PET-OMAD-S (machine-learned potential) run on CaBa3S4 [Cmmm, no. 65] finished: ΔE_f = -2.09 eV/atom
PBEsol run on CuMoV2 [Fm-3m, no. 225] (remark: doubtful) finished: ⟨v_F⟩ = 2.304 10⁵ m/s